[PET-OMat-S (machine-learned potential)] Si5C3Ge2 (Imm2, no. 44), (001) biaxial strain, ε = +3%: strain energy Es = 15.94 meV/atom, mean biaxial stress (tension positive) = 5.947 GPa
[DFT-r2SCAN] PbHgSeTe (R3m, no. 160) (remark: doubtful: the average over energy may be far from the value at the Fermi level itself, and can even change the other way): DOS near EF (about ±0.2 eV) = 0.109 states/eV per atom
[DFT (LDA)] ZrHfPb2 (Pmma): atomic volume = 22.5 Å³/atom
[DFT-r2SCAN] Mo2Pt3Pd (Pmm2, no. 25), +2% biaxial strain in (001), no Poisson relaxation: DOS near EF (about ±0.2 eV) = 0.621 states/eV per atom
[rigid-ion Morse (force field)] brookite TiO2 (Pbca) (remark: without LO-TO splitting): ω_max(Γ) = 863 1/cm; vs expt.: TiO2 (rutile, P42/mnm): highest zone-centre phonon = 826 cm⁻¹ (B2g, highest Raman-active mode)
[PBEsol+D3(BJ)] beta-GaS (P63/mmc) (remark: without LO-TO splitting): ω_max(Γ) = 379 1/cm; vs expt.: highest zone-centre phonon = 359.9 cm⁻¹ (β, 298 K, A1g mode, Raman)
[DFT-PBEsol] rock-salt InN (Fm-3m), on the lattice of ZrN: calculated VBM–CBM gap = 0.45 eV; vs expt.: unstrained InN (wurtzite, P63mc): band gap = 0.69 eV (0 K)
[DFT (LDA)] GeF2 (P42/mnm, no. 136) (remark: doubtful: it includes the strain energy of another functional's geometry): energy relative to the Pnma phase = 122.7 meV/atom